Simulation summary

When orthorhombic iron tetraboride is calculated with r2SCAN, the mean interband contribution to Im ε between 800 and 2500 nm is 18.1, the ⟨σ_abs⟩/V over the 700–1350 nm band for a small sphere in H₂O is 8.3 μm² per μm³ and the ⟨σ_abs⟩/V over the 400–700 nm band for a small sphere in H₂O is 7.4 μm² per μm³.
When the (114) surface of CaSn4Te5 (I4/mmm) is calculated with r2SCAN+rVV10, the surface energy per unit area is 0.38 J m-2.